Calculations on SnGeSe2Te2 [P1, #1] with optB86b-vdW yield an effective mass of electrons of 0.29 mₑ. With TASK, we obtain for InAlGaAs2Sb [P1, #1] an effective mass of electrons of 0.09 mₑ. With HSE06+D3(BJ), we obtain for Hf4Se5S3 [Pm, #6] an effective mass of electrons of 0.38 mₑ. Calculations on Cu4Zr2Te5S [Cm, #8] with r2SCAN meta-GGA (remark: doubtful: the gap is so narrow that the bands may be inverted) yield an effective mass of electrons of 1.16 mₑ.